Computed values

| Formula | Symmetry | System | Functional | Remark | Result | measured |
|---|---|---|---|---|---|---|
| YNi2Al3 | P6/mmm | (10-10) surface, ending in 2 Al over Ni | r2SCAN meta-GGA | - | E_vac − E_F 4.59 eV | - |
| bismuth manganese oxide BiMnO₃ | Pnma | neutral vacant Mn site (VMn), Mn-rich | r2SCAN+U | - | Δμ_tot -7 μB | - |
| Bi₂OSe₂ | P4/nmm | O vacancy diffusion, ion charge: -2, path: the easiest | HSE06 on a learned potential's paths | - | diffusion energy barrier 0.40 eV | - |
| Ca₄CN₄ | Pnma | interstitial Cu (Cuᵢ), in the growth that favours it most | r2SCAN with HSE06 band edges | further charges may be stable | E_f(q = -3, E_F = E_VBM) 10.03 eV | - |
| Cr₃CP | Cmcm | - | r2SCAN meta-GGA | - | theoretical band-gap energy 0.00 eV | - |
| Bi₀.₇₅Sb₀.₂₅O₂ | C2/c | randomly substituted solid solution | HSE06 hybrid DFT | - | theoretical band-gap energy 2.04 eV | - |
| rhombohedral FeBiO₃ | R3c | - | r2SCAN+U | - | convex hull distance ΔE_hull 4 meV atom⁻¹; ρ 8.29 g/cc; formation enthalpy with spin-orbit coupling -1.440 eV atom⁻¹ | density 8.4 g/cm³ |
| alpha-Al₂O₃ | R3̄c | N substitutional on O (NO) | PBE0 | - | (+3/+2) level relative to the valence band maximum 1.35 eV; (+2/+1) level relative to the valence band maximum 1.50 eV; (+1/0) level relative to the valence band maximum 1.65 eV; (0/-1) level relative to the valence band maximum 3.32 eV | - |
| Ruddlesden-Popper CdRb₂Cl₄ | - | Cl self-interstitial (Clᵢ) | r2SCAN+rVV10 with HSE06 band edges | - | number of unpaired electrons in the +1 charge state 0.00; number of unpaired electrons in the 0 charge state 1; number of unpaired electrons in the -1 charge state 0.00 | - |
| gallium aluminum nitride GaAl₂N₃ | Cm | vacant N site (VN), site 2a at 0.85 0 0.82 | r2SCAN with HSE06 band edges | further charges may be stable | number of unpaired electrons in the +3 charge state 0.00; number of unpaired electrons in the +1 charge state 0.00; number of unpaired electrons in the 0 charge state 1; number of unpaired electrons in the -1 charge state 0.00 | - |
| Cs2SnSe2S | C2/m | neutral Se vacancy, site 4i at 0.39 0 0.59, Se-rich | r2SCAN+rVV10 | - | energy of formation 1.27 eV | - |
| orthorhombic VBiO₄ | - | Pb substitutional on Bi (Pb_Bi) | DD-RSH-CAM | - | (+1/-1) level relative to the valence band maximum 1.28 eV; (+1/-1) level's depth below the conduction band minimum 3.22 eV | - |
| CdBeSi₂P₄ | I4̄ | Li substitutional on Be (LiBe) | r2SCAN with HSE06 band edges | - | (0/-1) level relative to the valence band maximum 0.05 eV; (0/-1) level's depth below the conduction band minimum 2.01 eV | - |
| defect chalcopyrite Al₂ZnSe₄ | - | N substitutional on Se (NSe) | r2SCAN with HSE06 band edges | - | number of unpaired electrons in the +1 charge state 0.00; number of unpaired electrons in the 0 charge state 1; number of unpaired electrons in the -1 charge state 0.00 | - |
| GdBi2O4Cl | P4/mmm | neutral Gd vacancy, Gd-rich | r2SCAN meta-GGA | - | Δμ_tot 6 μB | - |
| stannite SnCdAg₂S₄ | - | Dy substitutional on Cd (DyCd), in the growth that favours it most | r2SCAN+rVV10 with HSE06 band edges | - | defect formation energy with E_F halfway between the VBM and CBM 1.06 eV | - |
| manganese nitride MnN | Pmmn | (010)-oriented surface, N termination above Mn | r2SCAN meta-GGA | - | mean tensile surface stress (τ_11 + τ_22)/2 3.4 N/m | - |
| Mg2NiCu3 | R-3m | (10-11) surface, ending in half a plane of Cu over Mg | r2SCAN meta-GGA | - | displacement of surface copper atoms away from the middle of the slab -0.07 angstrom | - |
| Ag3Sn2Ge3P6 | I-43m | (110) surface, ending in Ag2Sn2P2 over 2 Ag, from the bulk band edges | r2SCAN meta-GGA | - | electron affinity (EA) 4.43 eV | - |
| cesium lithium scandium chloride Cs₂LiScCl₆ | R3̄m | Mg substitutional on Sc (MgSc), site 3a at 0 0 0 | r2SCAN+rVV10 with HSE06 band edges | further charges may be stable | (0/-1) level relative to the valence band maximum 1.62 eV; (0/-1) level's depth below the conduction band minimum 3.79 eV | - |
| BaAu3In3 | Pmmn | neutral In vacancy, site 4e at 0.25 0.06 0.61, In-rich | r2SCAN meta-GGA | - | energy of formation 1.32 eV | - |
| Zn₄Se₃S | P4̄3m | Li substitutional on Zn (LiZn) | DD-RSH-CAM | further charges may be stable | (+1/-1) level relative to the valence band maximum 0.34 eV; (+1/-1) level's depth below the conduction band minimum 2.87 eV | - |
| (101̄)-oriented Cu₂PO₄F surface | C2/c | O termination above O and Cu | r2SCAN meta-GGA | - | sphere-integrated magnetisation of the outermost copper atoms 0.64 μB | - |
| (310)-oriented YBO₃ surface | Cmcm | 2 B termination above 2 O | r2SCAN meta-GGA | - | energy of filled surface states above the top of the valence band 0.57 eV; offset of the empty surface band minimum below the bulk CBM 0.62 eV; mean tensile surface stress (τ_11 + τ_22)/2 1.0 N/m | - |
| cobalt nitride Co₂N | Pnnm | dilute Ca substitutional on Co (CaCo) | r2SCAN meta-GGA | with a chemical potential of 0.0 eV for the replaced atom | enthalpy of dissolution of the solute from its elemental form -0.46 eV | - |
| strontium yttrium scandium telluride SrYScTe₄ | P2/m | (001)-oriented surface, half a plane of Sr termination above 2 Te | r2SCAN+rVV10 | - | displacement of surface strontium atoms away from the middle of the slab -0.41 angstrom | - |
| gold iodide AuI | P4₂/ncm | (001)-oriented surface, I termination above 2 Au | r2SCAN+rVV10 | - | surface energy per unit area 0.15 J/m2 | - |
| SiC | - | interstitial Co diffusion, 3C, neutral charge state, unpaired electrons: 1 | RPA+ on r2SCAN's orbitals | this method missed its lab check | migration energy for three-dimensional diffusion 2.65 eV | - |
| chromium germanide Cr₃Ge | Pm3̄n | neutral vacant Ge site (VGe), Ge-rich | r2SCAN meta-GGA | ends as Cr on Ge's site beside a vacancy of Cr | energy of formation 2.13 eV | - |
| mercury cadmium telluride HgCd₃Te₄ | P4̄m2 | vacant Cd site (VCd), site 2f at 0.5 0.5 0.25, in the growth that favours it most | r2SCAN+rVV10 with HSE06 band edges | - | E_f(q = -2, E_F = E_VBM) 2.14 eV | - |
| tetragonal InAgS₂ | - | antisite S on the In sublattice (SIn) | r2SCAN with HSE06 band edges | - | (+1/0) level relative to the valence band maximum 0.53 eV; (+1/0) level's depth below the conduction band minimum 0.94 eV; (0/-1) level relative to the valence band maximum 0.91 eV; (0/-1) level's depth below the conduction band minimum 0.56 eV | - |
| indium gallium zinc oxide InGaZnO₄ | P2/m | N–vacancy defect pair (NO–VGa), an ordered alloy | HSE06 hybrid DFT | the host may rearrange around N_O–v_Ga(+2) | net spin moment at charge +2 0 μB | - |